r2SCAN+U gives FeTaMoO6 (space group P42nm) an rms thermal displacement of O atoms parallel to c at 298 K of 0.074 angstrom and a root mean square atomic displacement (O, ⊥ c, 298 K) of 0.079 angstrom. r2SCAN gives AgCuIn₂S₄ (space group I-4) an rms thermal displacement of S atoms parallel to c at 298 K of 0.113 angstrom and a root mean square atomic displacement (S, ⊥ c, 298 K) of 0.111 angstrom. r2SCAN+rVV10 predicts that Mg₃TeSe₂ (space group Cc) has a r.m.s. amplitude of vibration of magnesium parallel to the a axis at 298 K of 0.129 angstrom, a root-mean-square displacement of magnesium atoms along b at 298 K of 0.129 angstrom, an rms thermal displacement of Mg atoms parallel to c at 298 K of 0.132 angstrom, a r.m.s. amplitude of vibration of tellurium parallel to the a axis at 298 K of 0.122 angstrom, a root-mean-square displacement of tellurium atoms along b at 298 K of 0.122 angstrom and an rms thermal displacement of Te atoms parallel to c at 298 K of 0.127 angstrom. r2SCAN predicts that SrYAgSe2S (space group Cmcm) has a r.m.s. amplitude of vibration of yttrium parallel to the a axis at 298 K of 0.083 angstrom, a root-mean-square displacement of yttrium atoms along b at 298 K of 0.100 angstrom, an rms thermal displacement of Y atoms parallel to c at 298 K of 0.089 angstrom, a r.m.s. amplitude of vibration of selenium parallel to the a axis at 298 K of 0.096 angstrom, a root-mean-square displacement of selenium atoms along b at 298 K of 0.094 angstrom and an rms thermal displacement of Se atoms parallel to c at 298 K of 0.102 angstrom. r2SCAN gives CaSn₂O₅ (space group Cmcm) a r.m.s. amplitude of vibration of calcium parallel to the a axis at 298 K of 0.086 angstrom, a root-mean-square displacement of calcium atoms along b at 298 K of 0.075 angstrom, an rms thermal displacement of Ca atoms parallel to c at 298 K of 0.065 angstrom, a r.m.s. amplitude of vibration of tin parallel to the a axis at 298 K of 0.067 angstrom, a root-mean-square displacement of tin atoms along b at 298 K of 0.064 angstrom and an rms thermal displacement of Sn atoms parallel to c at 298 K of 0.062 angstrom. r2SCAN predicts that KPdZrF₇ (space group Pnna) has a r.m.s. amplitude of vibration of potassium parallel to the a axis at 298 K of 0.179 angstrom, a root-mean-square displacement of potassium atoms along b at 298 K of 0.148 angstrom, an rms thermal displacement of K atoms parallel to c at 298 K of 0.122 angstrom, a r.m.s. amplitude of vibration of palladium parallel to the a axis at 298 K of 0.079 angstrom, a root-mean-square displacement of palladium atoms along b at 298 K of 0.098 angstrom and an rms thermal displacement of Pd atoms parallel to c at 298 K of 0.103 angstrom. r2SCAN+rVV10 predicts that Sr₃As₄ (space group Fdd2) has a r.m.s. amplitude of vibration of strontium parallel to the a axis at 298 K of 0.104 angstrom, a root-mean-square displacement of strontium atoms along b at 298 K of 0.103 angstrom, an rms thermal displacement of Sr atoms parallel to c at 298 K of 0.104 angstrom, a r.m.s. amplitude of vibration of arsenic parallel to the a axis at 298 K of 0.107 angstrom, a root-mean-square displacement of arsenic atoms along b at 298 K of 0.101 angstrom and an rms thermal displacement of As atoms parallel to c at 298 K of 0.100 angstrom. r2SCAN+U gives β-NiB₄O₇ a r.m.s. amplitude of vibration of nickel parallel to the a axis at 298 K of 0.056 angstrom, a root-mean-square displacement of nickel atoms along b at 298 K of 0.067 angstrom, an rms thermal displacement of Ni atoms parallel to c at 298 K of 0.052 angstrom, a r.m.s. amplitude of vibration of boron parallel to the a axis at 298 K of 0.056 angstrom, a root-mean-square displacement of boron atoms along b at 298 K of 0.057 angstrom and an rms thermal displacement of B atoms parallel to c at 298 K of 0.056 angstrom.